| crystal | space group | case | theory | remark | result |
|---|---|---|---|---|---|
| a-InGaZnO$_{4}$ at a low density of 4.75 g/cm³ | - | O atom (neighbours Zn at 1.87 Å (which has 3 O), In at 2.09 Å (5 O), In at 2.10 Å (5 O)), defect-free, quenched sample 4, 1 eV broadening, energy scale calibrated to ZnO's measured peak | r2SCAN with half a core hole | such values missed their lab check; a learned potential made the glass | energy of the 5th of 5 peaks in the oxygen K-edge X-ray absorption spectrum 541.3 eV |
| AgSbTe2 | P4/mmm | r2SCAN structure | r2SCAN + SOC + Boltzmann transport with a constant relaxation time | the same calculation in r2SCAN missed its lab check on Hall coefficients for a constant mean free path; without dispersion, so weakly bound layers or chains may lie too far apart; the lattice has imaginary phonons at 295 K in one or more functionals; the mean Hall coefficient's sign depends on the scattering that is assumed; may not be converged | ordinary Hall coefficient for B ∥ a and ω$_{cτ}$ ≪ 1 at 295 K (R$_{H}$ < 0 for electrons) -1.31 ×10⁻¹⁰ m³/C; R$_{H}$ (ordinary, B → 0, B ∥ c, T = 295 K, negative if electron-like) -1.33 ×10⁻¹⁰ m³/C; ordinary Hall coefficient R$_{0}$ in the weak-field limit at 295 K, averaged over directions (negative for electron-like carriers) -1.32 ×10⁻¹⁰ m³/C |